DFT results

With r2SCAN-D4//ωB97X-D3(BJ), we obtain for the gas-phase dissociative electron attachment e⁻ + Mg(NMe2)(OH) → Mg(OH)⁻ + NMe2 (remark: not checked against measurements) a thermochemical threshold at 0 K of 1.54 eV. Calculations on the gas-phase ion-pair formation e⁻ + Ta(NtBu)(NMe2) → Ta(NMe2)⁻ + NtBu⁺ (rearranged) + e⁻ with ωB97M-V//ωB97X-D3(BJ) (remark: not checked against measurements) yield a thermochemical threshold at 0 K of 11.61 eV. With ωB97M-V//ωB97X-D3(BJ), we obtain for the gas-phase ion-pair formation e⁻ + Si(nPr)(OMe) → Si(OMe)⁺ + nPr⁻ + e⁻ (remark: not checked against measurements) a thermochemical threshold at 0 K of 9.13 eV. With ωB97M-V//ωB97X-D3(BJ), we obtain for SiClBr⁺ formation from gas-phase SiClBr2 (e⁻ + SiClBr2 → SiClBr⁺ + Br + 2e⁻) (remark: not checked against measurements) a thermochemical threshold at 0 K of 11.41 eV. Calculations on the gas-phase ion-pair formation e⁻ + Si(allyl)F3 → Si(allyl)F2⁺ + F⁻ + e⁻ with B2GP-PLYP-D3(BJ)//ωB97X-D3(BJ) (remark: not checked against measurements) yield a thermochemical threshold at 0 K of 10.83 eV. Calculations on the ion-pair process e⁻ + InH2(OH2) → [InH2]⁻ + [H2O]⁺ + e⁻ (gas phase) with ωB97M-V//ωB97X-D3(BJ) (remark: not checked against measurements) yield a thermochemical threshold at 0 K of 11.47 eV. Calculations on dissociative electron attachment to gas-phase BH3(py) yielding H⁻ and BH2(py) (py: pyridine) with PBE0-D3(BJ)//ωB97X-D3(BJ) (remark: not checked against measurements) yield a thermochemical threshold at 0 K of 2.26 eV. Calculations on the gas-phase dissociative electron attachment e⁻ + Cu(acac)(NCMe) → Cu(acac)⁻ + MeCN (NCMe: acetonitrile, acac: acetylacetonato) with r2SCAN-D4//ωB97X-D3(BJ) (remark: not checked against measurements) yield a thermochemical threshold at 0 K of 0.96 eV. With PBE0-D3(BJ)//ωB97X-D3(BJ), we obtain for the HfOCl⁻ + Cl dissociation channel of electron attachment to an isolated HfOCl2 molecule (remark: not checked against measurements) a thermochemical threshold at 0 K of 3.09 eV. Calculations on the gas-phase ion-pair formation e⁻ + Ti(MeCp)Cl3 → TiCl3⁻ + MeCp⁺ + e⁻ with B2GP-PLYP-D3(BJ)//ωB97X-D3(BJ) (remark: not checked against measurements; a ground state's spin is unsure) yield a thermochemical threshold at 0 K of 9.45 eV. With B2GP-PLYP-D3(BJ)//ωB97X-D3(BJ), we obtain for the gas-phase dissociative ionization e⁻ + mmp → CH3OCH2C(CH3)2⁺ + O + 2 e⁻ (parent molecule: 1-methoxy-2-methyl-2-propoxyl radical) (remark: not checked against measurements) a thermochemical threshold at 0 K of 10.43 eV. With CCSD(T)//ωB97X-D3(BJ), we obtain for the gas-phase electron-impact dissociative ionization NiI2 + e⁻ → I⁺ + NiI + 2e⁻ (remark: not checked against measurements; includes a large, rough spin-orbit shift) a thermochemical threshold at 0 K of 12.64 eV. Calculations on dissociative electron attachment to gas-phase C2F5Cl forming CF3⁻ and CF2Cl (parent molecule: chloropentafluoroethane) with ωB97M-V//ωB97X-D3(BJ) (remark: not checked against measurements) yield a thermochemical threshold at 0 K of 2.19 eV. With CCSD(T)//ωB97X-D3(BJ), we obtain for GaBr(g) + e⁻ → Ga⁻(g) + Br(g) (remark: not checked against measurements; an atom's spin-orbit lowering may be too small) a thermochemical threshold at 0 K of 3.86 eV. Calculations on the gas-phase DEA channel RhH(OAc)2 + e⁻ → RhH(OAc)⁻ + OAc with r2SCAN-D4//ωB97X-D3(BJ) (remark: not checked against measurements) yield a thermochemical threshold at 0 K of 2.35 eV. With PBE0-D3(BJ)//ωB97X-D3(BJ), we obtain for the gas-phase dissociative ionization e⁻ + VO(NH2)3 → VO(NH2)2 + NH2⁺ + 2 e⁻ (remark: not checked against measurements) a thermochemical threshold at 0 K of 14.07 eV. Calculations on the gas-phase dissociative electron attachment e⁻ + GeCl(OMe) → GeCl + OCH3⁻ with B2GP-PLYP-D3(BJ)//ωB97X-D3(BJ) (remark: not checked against measurements) yield a thermochemical threshold at 0 K of 2.48 eV. With B2GP-PLYP-D3(BJ)//ωB97X-D3(BJ), we obtain for AsH(g) + e⁻ → As⁻(g) + H(g) (remark: not checked against measurements) a thermochemical threshold at 0 K of 1.97 eV. With CCSD(T)//ωB97X-D3(BJ), we obtain for the gas-phase dissociative electron attachment e⁻ + FeI(CO)2 → FeI(CO)⁻ + CO (remark: not checked against measurements) a thermochemical threshold at 0 K of -0.98 eV. With PBE0-D3(BJ)//ωB97X-D3(BJ), we obtain for the gas-phase dissociative electron attachment e⁻ + SiPhCl2 → SiPhCl⁻ + Cl (remark: not checked against measurements) a thermochemical threshold at 0 K of 2.09 eV. Calculations on the gas-phase dissociative ionization e⁻ + AlH2(NMe3) → AlH2⁺ + NMe3 + 2 e⁻ with PBE0-D3(BJ)//ωB97X-D3(BJ) (remark: not checked against measurements) yield a thermochemical threshold at 0 K of 8.41 eV. With B2GP-PLYP-D3(BJ)//ωB97X-D3(BJ), we obtain for the gas-phase dissociative ionization e⁻ + In(EtCp)Me → In(EtCp) + CH3⁺ + 2 e⁻ (remark: not checked against measurements) a thermochemical threshold at 0 K of 9.91 eV. Calculations on dissociative ionization of gaseous WO by electron impact to give W + O⁺ + 2 e⁻ with PBE0-D3(BJ)//ωB97X-D3(BJ) (remark: not checked against measurements; includes a large, rough spin-orbit shift; a ground state's spin is unsure) yield a thermochemical threshold at 0 K of 20.63 eV. Calculations on the gas-phase ion-pair formation e⁻ + GeF2(NH2) → GeF(NH2)⁺ + F⁻ + e⁻ with r2SCAN-D4//ωB97X-D3(BJ) (remark: not checked against measurements) yield a thermochemical threshold at 0 K of 9.61 eV. Calculations on the gas-phase dissociative ionization e⁻ + dmae → CH2NMe2⁺ + HCHO + 2 e⁻ (parent molecule: 2-dimethylaminoethoxyl radical) with B2GP-PLYP-D3(BJ)//ωB97X-D3(BJ) (remark: not checked against measurements) yield a thermochemical threshold at 0 K of 5.50 eV. Calculations on the gas-phase dissociative electron attachment e⁻ + Ni(MeCp)(allyl) → Ni(MeCp)⁻ + allyl with B2GP-PLYP-D3(BJ)//ωB97X-D3(BJ) (remark: not checked against measurements; a ground state's spin is unsure) yield a thermochemical threshold at 0 K of 2.76 eV. With PBE0-D3(BJ)//ωB97X-D3(BJ), we obtain for ion-pair production in the gas phase (e + CuCl(PF3) → Cu(PF3)⁺ + Cl⁻ + e) (remark: not checked against measurements) a thermochemical threshold at 0 K of 7.88 eV. With r2SCAN-D4//ωB97X-D3(BJ), we obtain for the gas-phase dissociative ionization e⁻ + HfMeCl → HfMe + Cl⁺ + 2 e⁻ (remark: not checked against measurements) a thermochemical threshold at 0 K of 18.34 eV. Calculations on the gas-phase ion-pair formation e⁻ + SiH2(NEtMe) → SiH2⁻ + NEtMe⁺ (rearranged) + e⁻ with B2GP-PLYP-D3(BJ)//ωB97X-D3(BJ) (remark: not checked against measurements) yield a thermochemical threshold at 0 K of 7.17 eV. With B2GP-PLYP-D3(BJ)//ωB97X-D3(BJ), we obtain for the gas-phase dissociative electron attachment e⁻ + HfF4(NCMe) → HfF3(NCMe)⁻ + F (NCMe: acetonitrile) (remark: not checked against measurements) a thermochemical threshold at 0 K of 5.46 eV. Calculations on CrCl(g) + e⁻ → Cr⁻(g) + Cl(g) with CCSD(T)//ωB97X-D3(BJ) (remark: not checked against measurements) yield a thermochemical threshold at 0 K of 3.25 eV. With ωB97M-V//ωB97X-D3(BJ), we obtain for the gas-phase electron-impact dissociative ionization PtO3 + e⁻ → O⁺ + PtO2 + 2e⁻ (remark: not checked against measurements; unsure, as CCSD(T) disagrees) a thermochemical threshold at 0 K of 16.13 eV.